First-principles data

tetragonal Al2CS (I-42d)
functional: HSE06 hybrid DFT
calculated smallest direct gap: 2.530 eV
hole mass (harmonic mean over directions): 0.496 m_e